First-principles data

compound  space group  system  method  remark  result
Mn2Fe3  C2/m  (100) surface, 10.4 Å film  revPBE  doubtful  density of states within about 0.2 eV of the Fermi energy 1.607 states/eV per atom
Fe2Co3Ga  P4/mmm  -  DFT (LDA)  -  density of states within about 0.2 eV of the Fermi energy 0.449 states/eV per atom; spin polarization near E$_F$ -21.89 %; largest atomic spin magnetic moment 2.872 μB
FeB-type TiSi(100) slab  Pnma  thickness t = 9.8 Å  DFT-r2SCAN  -  density of states within about 0.2 eV of the Fermi energy 0.493 states/eV per atom
WNbSi$_4$(010) slab  P2$_1$/m  thickness t = 4.6 Å  DFT-PBE  -  density of states within about 0.2 eV of the Fermi energy 0.769 states/eV per atom
ordered In$_{0.5}$Ga$_{0.5}$Sb  Cm  -  DFT (LDA)  -  density of states within about 0.2 eV of the Fermi energy 0.406 states/eV per atom
NiCo$_2$Si$_6$  Immm  -  DFT-PBEsol  -  density of states within about 0.2 eV of the Fermi energy 0.243 states/eV per atom
hcp Pd(10$\bar{1}$0) slab  P6$_3$/mmc  thickness t = 9.4 Å  DFT-r2SCAN  -  density of states within about 0.2 eV of the Fermi energy 1.581 states/eV per atom
HgPBr  Cm  2D form, 5L  DFT (LDA)  -  density of states within about 0.2 eV of the Fermi energy 0.133 states/eV per atom
hcp Al  P63/mmc  (0001) surface, 11.7 Å film  AM05  -  density of states within about 0.2 eV of the Fermi energy 0.428 states/eV per atom
CoFe  P-6m2  -  DFT-PBE  doubtful  density of states within about 0.2 eV of the Fermi energy 1.862 states/eV per atom; average band velocity magnitude at E$_F$ 2.383 10⁵ m/s
Cu2InAl3  Fmm2  (110) surface, 4.3 Å film  DFT-PBEsol  doubtful  density of states within about 0.2 eV of the Fermi energy 0.558 states/eV per atom
PaSO  F$\bar{4}$3m  -  DFT-PBEsol  -  density of states within about 0.2 eV of the Fermi energy 1.400 states/eV per atom; average band velocity magnitude at E$_F$ 1.445 10⁵ m/s
NbO$_2$  P6$_3$/mmc  2D form, 2L  DFT-r2SCAN  -  density of states within about 0.2 eV of the Fermi energy 0.749 states/eV per atom
Hg$_2$La(11$\bar{2}$0) slab  P6/mmm  thickness t = 5.0 Å  r2SCAN+D4  -  density of states within about 0.2 eV of the Fermi energy 1.294 states/eV per atom
TiBr$_3$  P$\bar{1}$  -  DFT (LDA)  -  density of states within about 0.2 eV of the Fermi energy 0.608 states/eV per atom; spin polarization near E$_F$ 99.39 %; largest atomic spin magnetic moment 1.060 μB
PtZrSi$_2$(100) slab  Pmn2$_1$  thickness t = 4.1 Å  rev-vdW-DF2  -  density of states within about 0.2 eV of the Fermi energy 0.453 states/eV per atom
NbO  Pm-3m  -  DFT-r2SCAN  -  density of states within about 0.2 eV of the Fermi energy 0.329 states/eV per atom
NiFe$_2$  P$\bar{3}$m1  -  DFT-PBEsol  -  density of states within about 0.2 eV of the Fermi energy 1.300 states/eV per atom; average band velocity magnitude at E$_F$ 2.587 10⁵ m/s; spin polarization near E$_F$ -51.06 %; largest atomic spin magnetic moment 2.419 μB
L12 Ir$_3$Zr  -  -  DFT (LDA)  -  density of states within about 0.2 eV of the Fermi energy 0.662 states/eV per atom; average band velocity magnitude at E$_F$ 5.395 10⁵ m/s
NiPdSi$_2$(010) slab  Pmc2$_1$  thickness t = 5.8 Å  DFT-PBEsol  -  density of states within about 0.2 eV of the Fermi energy 0.570 states/eV per atom
monoclinic Ni$_3$Se$_4$(110) slab  -  thickness t = 6.9 Å  DFT-PBE  -  density of states within about 0.2 eV of the Fermi energy 0.529 states/eV per atom
PtLaGe  I4$_1$md  -  DFT-PBE  -  density of states within about 0.2 eV of the Fermi energy 0.628 states/eV per atom
CdNiTiTe4  R3m  -  PBE+D2  -  density of states within about 0.2 eV of the Fermi energy 0.766 states/eV per atom
MoTi$_3$N$_2$  Imm2  -  DFT-PBEsol  -  density of states within about 0.2 eV of the Fermi energy 0.704 states/eV per atom